DFT results

We ran r2SCAN on Am5CmN6 [C2/m] and found that its formation energy with SOC is -1.441 eV atom⁻¹ and its N(E_F) including spin-orbit coupling is 1.14 per eV per atom.

We ran r2SCAN on τ-B6Co21Hf2 and found that its ΔH_f is -0.22 eV atom⁻¹.

We ran HSE06 on BiCmCl6 [C2] and found that its theoretical band-gap energy is 5.00 eV.

We ran r2SCAN+rVV10 on AuK2OTl [P21/m] and found that its ⟨q_Bader⟩(K) is 0.79 e, its ⟨q_Bader⟩(Au) is -0.75 e, its ⟨q_Bader⟩(Tl) is 0.46 e and its ⟨q_Bader⟩(O) is -1.30 e.